Calculated properties

Compound  Case  Functional  Remark  Result
bare monoclinic-phase HfO<sub>2</sub> (001) substrate  S atom (bonded to 2 H, and to Hf of the surface; donating an H bond to O) of intact adsorbed H2S, coverage 0.95 per nm²  r2SCAN ΔSCF on r2SCAN+rVV10 geometries  its lab check passed, but had no case like this; the surface is metastable, as it has a lower form; at best metastable, as a reacted form is lower  core-level S 2p3/2 binding energy (from the vacuum level of the adsorbate-free surface, calibrated to one measured line) 169.49 eV
bare Co(0001)  S atom (bonded to 3 O and C) of intact adsorbed MeSO3H, coverage 1.19 per nm²  PBEsol ΔSCF on r2SCAN+rVV10 geometries  its lab check passed, but had no case like this; at best metastable, as a reacted form is lower  core-level S 2p3/2 binding energy (from the Fermi level, calibrated to one measured line) 168.10 eV